Compound, System, Theory, Remark, Segregation energy relative to a substitutional site in bulk NiAl (negative = favorable segregation) [eV]
Ta on an Al site at the Σ9 (221)[1-10] symmetric tilt grain boundary of CsCl-structured NiAl, "Al substitutional site, 2.2 Å off the boundary plane, 1 solute/0.74 nm²", r²SCAN, not checked against measurements, -0.79